Formula, Space group, Case, Method, Remark, Result
cubic CdSe(110), #216, 6.6 Å film, LAK, doubtful: it includes the strain energy of another functional's geometry, E_surf 0.43 J/m2
TiAu4(001), #87, 7.9 Å film, r2SCAN, -, theoretical VBM–CBM gap 0.00 eV
moncheite (PtTe2), -, "As-on-Te substitution (As_{Te}), 1 in 18", PBEsol, -, substitutional energy 0.24 eV
LiSrAlIn2P4, #111, -, PET-OMat-S (machine-learned potential), -, Debye temperature ΘD from the average sound velocity 236.4 K